Relaxed structures from a DFT study of Cu on In's site at the In core of the Lomer edge dislocation in InP (F-43m)

They can include metastable forms and reference structures, such as a clean host or a free molecule. Learned potentials proposed many of the starting structures, and made any amorphous part.

The defect in the dipole's cell (CuIn279P280, charge -2), relaxed in r2SCAN:
560
Lattice="20.6708 -20.9767 -2.0937 20.6722 20.9767 2.0832 0 0 16.707" pbc="T T T"
In 20.698 -18.842 -0.08
P 22.841 -17.286 -0.01
P 18.743 -17.239 -0.009
In 21.257 -12.793 -0.007
In 25.389 -12.823 -0.01
In 17.206 -12.662 -0.003
In 13.13 -12.455 -0.004
P 27.549 -11.359 -0.007
P 23.342 -11.273 -0.006
P 19.28 -11.212 -0.003
P 11.02 -11.101 -0.004
P 15.232 -11.107 -0.003
In 8.941 -6.918 -0.005
In 13.088 -6.923 -0.003
In 17.182 -6.838 -0.001
In 21.195 -6.749 -0.005
In 25.356 -6.744 -0.007
In 29.588 -6.655 -0.008
In 33.82 -6.648 -0.009
P 11.018 -5.544 -0.003
P 6.926 -5.44 -0.011
P 15.106 -5.438 0.002
P 19.121 -5.233 -0.004
P 23.233 -5.232 -0.006
P 27.414 -5.182 -0.008
P 35.979 -5.173 -0.009
P 31.696 -5.064 -0.008
In 9.615 -1.226 -0.005
In 12.359 -1.221 -0.003
Cu 1.571 -0.762 0.001
In 5.598 -0.816 -0.005
In 16.301 -0.849 -0.003
In 20.466 -0.771 -0.005
In 24.68 -0.74 -0.007
In 28.965 -0.651 -0.009
In 38.81 -0.691 -0.011
In 34.449 -0.647 -0.008
In 4.162 2.102 1.999
P 20.222 -20.224 2.069
In 19.005 -15.771 2.072
In 23.115 -15.818 2.065
P 21.108 -14.264 2.082
P 25.27 -14.326 2.08
P 17.121 -14.096 2.085
In 19.291 -9.766 2.085
In 23.359 -9.773 2.081
In 27.547 -9.809 2.08
In 11.016 -9.695 2.085
In 15.215 -9.702 2.086
P 8.918 -8.328 2.084
P 13.12 -8.33 2.086
P 17.268 -8.26 2.087
P 25.448 -8.265 2.081
P 21.31 -8.227 2.084
P 29.619 -8.213 2.08
In 11.012 -4.132 2.084
In 7.036 -4.011 2.073
In 14.967 -4.018 2.091
In 18.888 -3.769 2.085
In 23.01 -3.745 2.082
In 27.263 -3.667 2.08
In 36.164 -3.65 2.075
In 31.712 -3.509 2.079
P 9.062 -2.589 2.083
P 12.961 -2.577 2.083
P 5.23 -2.291 2.079
P 16.78 -2.283 2.086
P 20.874 -2.227 2.083
P 25.042 -2.213 2.081
P 38.364 -2.206 2.058
P 29.364 -2.121 2.079
P 34.033 -2.122 2.077
In 8.466 1.996 2.074
In 13.524 2.008 2.084
In 17.825 2.177 2.083
In 22.007 2.21 2.082
In 26.099 2.248 2.08
In 37.294 2.237 2.067
In 33.472 2.747 2.076
In 29.915 2.756 2.078
P 11.017 3.199 2.084
P 6.426 3.591 2.079
P 15.579 3.604 2.083
P 19.849 3.711 2.083
P 23.981 3.763 2.081
P 27.807 4.069 2.079
P 35.579 4.058 2.08
P 31.695 4.465 2.079
In 8.941 7.997 2.085
In 13.1 8.007 2.084
In 17.318 8.172 2.083
In 21.449 8.205 2.081
In 25.502 8.333 2.079
In 29.58 8.527 2.079
P 11.018 9.601 2.086
P 15.159 9.626 2.084
P 19.364 9.712 2.083
P 23.428 9.775 2.079
P 27.481 9.876 2.079
In 25.507 14.157 2.077
In 17.388 14.266 2.084
In 21.504 14.261 2.082
P 19.483 15.786 2.083
P 23.581 15.753 2.08
P 21.841 18.884 3.97
In 1.532 -0.836 4.077
In 38.71 -0.748 4.149
In 23.735 17.273 4.148
In 20.693 -18.797 4.154
P 22.843 -17.273 4.167
P 18.727 -17.223 4.17
In 21.257 -12.792 4.169
In 25.389 -12.823 4.167
In 17.206 -12.661 4.172
In 13.129 -12.454 4.173
P 27.548 -11.359 4.169
P 23.341 -11.273 4.171
P 19.28 -11.212 4.173
P 11.02 -11.101 4.174
P 15.232 -11.107 4.174
In 8.938 -6.917 4.171
In 13.086 -6.922 4.174
In 17.181 -6.838 4.175
In 21.195 -6.749 4.172
In 25.355 -6.745 4.169
In 29.585 -6.657 4.168
In 33.814 -6.652 4.166
P 11.016 -5.542 4.173
P 6.923 -5.436 4.163
P 15.104 -5.438 4.178
P 19.12 -5.233 4.173
P 23.232 -5.232 4.171
P 27.412 -5.182 4.168
P 35.973 -5.176 4.162
P 31.693 -5.065 4.167
In 9.63 -1.229 4.168
In 12.371 -1.228 4.173
In 5.675 -0.852 4.157
In 16.304 -0.849 4.174
In 20.467 -0.771 4.172
In 24.681 -0.74 4.169
In 28.966 -0.652 4.167
In 34.43 -0.652 4.164
P 7.91 0.605 4.168
P 14.096 0.612 4.172
P 3.709 0.726 4.151
P 18.282 0.73 4.171
P 22.478 0.762 4.17
P 26.694 0.824 4.169
P 36.686 0.819 4.163
P 30.572 1.374 4.167
P 32.806 1.368 4.167
In 11.015 4.793 4.17
In 6.637 5.077 4.161
In 15.384 5.098 4.171
In 19.587 5.189 4.171
In 23.708 5.233 4.169
In 27.693 5.506 4.167
In 35.692 5.495 4.166
In 31.693 5.821 4.167
P 8.91 6.43 4.173
P 13.119 6.438 4.172
P 17.43 6.659 4.171
P 21.6 6.723 4.17
P 25.593 6.894 4.168
P 29.588 7.132 4.168
P 33.8 7.128 4.168
In 11.025 11.164 4.173
In 15.174 11.183 4.171
In 19.351 11.223 4.171
In 23.41 11.231 4.167
In 27.488 11.285 4.167
P 17.264 12.725 4.167
P 25.438 12.723 4.164
P 13.093 12.767 4.172
P 21.394 12.761 4.167
In 19.798 17.307 4.163
In 4.182 2.148 6.24
In 25.504 14.16 6.247
P 19.476 15.768 6.237
P 23.571 15.759 6.237
P 20.216 -20.218 6.26
In 18.999 -15.764 6.261
In 23.112 -15.81 6.259
P 21.105 -14.262 6.26
P 25.269 -14.325 6.259
P 17.117 -14.092 6.262
In 19.291 -9.766 6.262
In 23.358 -9.773 6.259
In 27.545 -9.81 6.258
In 11.015 -9.694 6.262
In 15.214 -9.702 6.263
P 8.916 -8.326 6.261
P 13.119 -8.33 6.263
P 17.268 -8.26 6.264
P 25.447 -8.265 6.258
P 21.309 -8.227 6.26
P 29.617 -8.213 6.257
In 11.011 -4.132 6.261
In 7.042 -4.016 6.25
In 14.968 -4.019 6.268
In 18.888 -3.769 6.261
In 23.01 -3.745 6.259
In 27.261 -3.668 6.257
In 36.133 -3.667 6.254
In 31.703 -3.514 6.256
P 9.061 -2.585 6.258
P 12.961 -2.58 6.262
P 5.232 -2.287 6.256
P 16.78 -2.283 6.262
P 20.874 -2.227 6.26
P 25.041 -2.213 6.258
P 38.335 -2.213 6.25
P 29.362 -2.121 6.256
P 34.023 -2.12 6.255
In 8.472 1.99 6.257
In 13.524 2.004 6.261
In 17.824 2.177 6.26
In 22.006 2.21 6.259
In 26.099 2.248 6.257
In 37.284 2.237 6.25
In 33.468 2.75 6.256
In 29.914 2.756 6.255
P 11.012 3.198 6.261
P 6.436 3.599 6.259
P 15.577 3.604 6.26
P 19.849 3.711 6.259
P 23.981 3.763 6.258
P 27.805 4.069 6.256
P 35.575 4.062 6.257
P 31.692 4.467 6.257
In 8.938 7.994 6.26
In 13.098 8.005 6.26
In 17.316 8.171 6.259
In 21.449 8.204 6.258
In 25.501 8.332 6.256
In 29.58 8.527 6.256
P 11.016 9.599 6.261
P 15.157 9.625 6.259
P 19.363 9.711 6.258
P 23.427 9.775 6.255
P 27.48 9.876 6.256
In 21.504 14.248 6.258
In 17.373 14.252 6.254
In 25.388 -12.823 8.35
P 27.547 -11.359 8.346
P 23.341 -11.273 8.348
P 11.019 -11.1 8.35
In 8.938 -6.916 8.349
In 21.195 -6.749 8.349
In 25.354 -6.745 8.347
In 29.583 -6.658 8.345
In 33.807 -6.657 8.344
P 6.922 -5.435 8.343
P 23.232 -5.232 8.348
P 27.411 -5.182 8.346
P 35.967 -5.181 8.344
P 31.691 -5.066 8.345
In 9.632 -1.232 8.349
In 5.689 -0.861 8.349
In 20.467 -0.771 8.348
In 38.699 -0.75 8.343
In 24.681 -0.74 8.346
In 28.967 -0.652 8.345
In 34.425 -0.654 8.345
P 18.282 0.73 8.348
P 22.478 0.762 8.347
P 26.694 0.824 8.346
P 36.683 0.821 8.344
P 30.573 1.374 8.343
P 32.807 1.369 8.346
In 15.383 5.098 8.348
In 19.586 5.189 8.348
In 23.708 5.232 8.346
In 27.692 5.506 8.344
In 35.69 5.496 8.346
In 31.692 5.822 8.345
P 13.117 6.437 8.349
P 17.429 6.659 8.348
P 21.599 6.723 8.346
P 25.593 6.894 8.345
P 29.586 7.133 8.345
P 33.798 7.129 8.345
In 11.022 11.162 8.35
In 15.169 11.178 8.347
In 19.347 11.217 8.347
In 23.412 11.227 8.343
In 27.487 11.287 8.343
P 17.26 12.72 8.343
P 25.436 12.727 8.337
P 13.09 12.765 8.348
P 21.393 12.755 8.344
In 19.699 17.228 8.341
In 23.788 17.207 8.335
P 21.813 18.757 8.328
In 20.694 -18.797 8.366
P 22.843 -17.273 8.351
P 18.727 -17.223 8.351
In 21.257 -12.792 8.351
In 17.206 -12.661 8.353
In 13.129 -12.454 8.351
P 19.28 -11.212 8.351
P 15.231 -11.107 8.351
In 13.085 -6.922 8.351
In 17.181 -6.838 8.352
P 11.015 -5.541 8.35
P 15.104 -5.438 8.356
P 19.12 -5.233 8.35
In 12.373 -1.229 8.351
In 1.546 -0.792 8.352
In 16.305 -0.85 8.351
P 7.912 0.604 8.35
P 14.096 0.612 8.351
P 3.727 0.729 8.351
In 11.013 4.792 8.35
In 6.638 5.081 8.352
P 8.91 6.43 8.351
In 19.005 -15.771 10.45
P 21.108 -14.265 10.438
P 25.27 -14.326 10.437
P 17.121 -14.096 10.44
In 19.291 -9.766 10.439
In 23.358 -9.773 10.437
In 27.546 -9.81 10.435
In 11.015 -9.694 10.438
In 15.214 -9.702 10.439
P 8.916 -8.326 10.437
P 13.119 -8.33 10.439
P 17.268 -8.26 10.441
P 25.447 -8.265 10.435
P 21.309 -8.227 10.437
P 29.617 -8.213 10.434
In 11.011 -4.132 10.44
In 7.042 -4.016 10.434
In 14.968 -4.019 10.445
In 18.888 -3.769 10.438
In 23.01 -3.745 10.436
In 27.261 -3.668 10.434
In 36.133 -3.667 10.435
In 31.703 -3.514 10.434
P 9.061 -2.586 10.438
P 12.961 -2.579 10.441
P 5.232 -2.288 10.442
P 16.78 -2.283 10.44
P 20.874 -2.227 10.437
P 25.041 -2.213 10.435
P 38.335 -2.213 10.436
P 29.362 -2.121 10.433
P 34.023 -2.12 10.435
In 8.472 1.99 10.445
In 13.524 2.004 10.44
In 17.824 2.177 10.437
In 22.006 2.21 10.435
In 26.099 2.248 10.434
In 37.284 2.237 10.438
In 33.468 2.75 10.438
In 29.914 2.756 10.432
P 11.013 3.199 10.44
P 6.436 3.599 10.444
P 15.577 3.604 10.437
P 19.849 3.711 10.436
P 23.981 3.763 10.435
P 27.805 4.069 10.432
P 35.575 4.062 10.435
P 31.692 4.467 10.434
In 8.938 7.994 10.441
In 13.097 8.005 10.438
In 17.315 8.17 10.436
In 21.449 8.203 10.435
In 25.502 8.332 10.433
In 29.579 8.529 10.433
P 11.016 9.599 10.438
P 15.157 9.625 10.437
P 19.362 9.71 10.436
P 23.427 9.775 10.433
P 27.479 9.879 10.432
In 25.512 14.147 10.43
In 17.358 14.236 10.437
In 21.504 14.234 10.435
P 19.467 15.747 10.436
P 23.575 15.747 10.433
P 20.222 -20.224 10.451
In 23.115 -15.818 10.453
In 4.182 2.148 10.463
P 22.841 -17.286 12.528
P 18.744 -17.24 12.531
In 21.257 -12.794 12.528
In 25.389 -12.824 12.527
In 17.206 -12.662 12.527
In 13.129 -12.455 12.527
P 27.549 -11.359 12.523
P 23.341 -11.274 12.524
P 19.28 -11.212 12.527
P 11.02 -11.101 12.526
P 15.232 -11.107 12.527
In 8.938 -6.917 12.527
In 13.086 -6.922 12.528
In 17.181 -6.838 12.53
In 21.195 -6.749 12.526
In 25.355 -6.745 12.524
In 29.586 -6.657 12.523
In 33.814 -6.652 12.523
P 11.016 -5.543 12.528
P 6.923 -5.437 12.523
P 15.104 -5.437 12.534
P 19.12 -5.233 12.527
P 23.232 -5.232 12.524
P 27.412 -5.182 12.523
P 35.973 -5.176 12.527
P 31.694 -5.065 12.523
In 9.629 -1.23 12.529
In 12.371 -1.227 12.529
In 5.675 -0.852 12.542
In 16.304 -0.849 12.528
In 20.467 -0.771 12.525
In 24.681 -0.74 12.524
In 28.967 -0.652 12.523
In 34.431 -0.652 12.527
In 38.711 -0.748 12.538
P 7.91 0.605 12.533
P 14.096 0.612 12.529
P 18.282 0.73 12.525
P 22.478 0.762 12.524
P 26.694 0.824 12.523
P 36.687 0.819 12.525
P 30.572 1.374 12.52
P 32.806 1.367 12.525
In 11.015 4.793 12.53
In 6.637 5.077 12.542
In 15.384 5.098 12.526
In 19.587 5.189 12.524
In 23.708 5.232 12.523
In 27.693 5.506 12.521
In 35.692 5.495 12.525
In 31.693 5.821 12.523
P 8.911 6.43 12.529
P 13.119 6.439 12.527
P 17.429 6.659 12.525
P 21.6 6.723 12.523
P 25.593 6.894 12.521
P 29.587 7.132 12.521
P 33.8 7.128 12.522
In 11.022 11.163 12.527
In 15.169 11.178 12.527
In 19.347 11.217 12.525
In 23.412 11.227 12.522
In 27.487 11.287 12.522
P 17.26 12.72 12.531
P 25.436 12.727 12.524
P 13.091 12.766 12.528
P 21.393 12.755 12.526
In 19.7 17.228 12.532
In 23.787 17.206 12.531
P 21.813 18.758 12.543
In 20.698 -18.845 12.603
In 1.532 -0.837 12.628
P 3.709 0.726 12.551
P 20.413 -20.374 14.615
In 18.998 -15.771 14.614
In 23.111 -15.82 14.613
P 21.105 -14.265 14.614
P 25.27 -14.327 14.612
P 17.118 -14.094 14.615
In 19.291 -9.766 14.616
In 23.359 -9.773 14.613
In 27.547 -9.809 14.611
In 11.017 -9.695 14.615
In 15.215 -9.703 14.616
P 8.918 -8.328 14.614
P 13.12 -8.331 14.616
P 17.269 -8.26 14.617
P 25.448 -8.265 14.612
P 21.31 -8.228 14.614
P 29.619 -8.213 14.611
In 11.012 -4.132 14.617
In 7.036 -4.011 14.612
In 14.966 -4.017 14.622
In 18.887 -3.769 14.615
In 23.01 -3.745 14.613
In 27.263 -3.667 14.611
In 36.164 -3.65 14.614
In 31.712 -3.509 14.611
P 9.061 -2.589 14.614
P 12.96 -2.576 14.619
P 5.231 -2.292 14.618
P 16.78 -2.283 14.617
P 20.874 -2.227 14.614
P 25.042 -2.213 14.612
P 38.365 -2.207 14.629
P 29.364 -2.121 14.61
P 34.034 -2.122 14.614
In 8.466 1.996 14.628
In 13.523 2.008 14.617
In 17.825 2.177 14.614
In 22.007 2.21 14.612
In 26.099 2.248 14.611
In 37.295 2.236 14.621
In 33.471 2.747 14.617
In 29.915 2.756 14.609
P 11.017 3.2 14.616
P 6.426 3.592 14.624
P 15.579 3.604 14.614
P 19.849 3.711 14.613
P 23.981 3.763 14.612
P 27.806 4.069 14.609
P 35.579 4.058 14.611
P 31.694 4.465 14.61
In 8.941 7.996 14.617
In 13.099 8.006 14.615
In 17.317 8.171 14.614
In 21.449 8.204 14.612
In 25.502 8.332 14.61
In 29.58 8.527 14.609
P 11.018 9.6 14.616
P 15.159 9.626 14.616
P 19.363 9.711 14.614
P 23.428 9.775 14.611
P 27.48 9.876 14.609
In 21.504 14.248 14.612
In 25.504 14.159 14.614
In 17.373 14.252 14.62
P 19.477 15.769 14.636
P 23.571 15.758 14.628
In 4.163 2.102 14.704
P 3.546 0.629 16.705
P 7.893 0.603 16.704
P 14.094 0.612 16.704
P 18.28 0.73 16.702
P 22.477 0.762 16.7
P 26.692 0.824 16.699
P 36.713 0.802 16.698
P 30.569 1.374 16.697
P 32.806 1.361 16.7
In 11.018 4.794 16.704
In 6.645 5.08 16.705
In 15.386 5.099 16.702
In 19.587 5.19 16.701
In 23.708 5.232 16.7
In 27.693 5.506 16.698
In 35.691 5.494 16.699
In 31.693 5.821 16.698
P 8.915 6.434 16.705
P 13.121 6.439 16.703
P 17.431 6.66 16.702
P 21.6 6.724 16.7
P 25.594 6.894 16.698
P 29.587 7.132 16.698
P 33.799 7.128 16.698
In 11.025 11.165 16.704
In 15.174 11.183 16.704
In 19.351 11.223 16.702
In 23.41 11.231 16.699
In 27.489 11.285 16.697
P 17.264 12.725 16.707
P 25.439 12.723 16.697
P 13.094 12.767 16.705
P 21.394 12.761 16.702
In 19.8 17.307 16.71
In 23.734 17.273 16.717
P 21.842 18.884 16.902
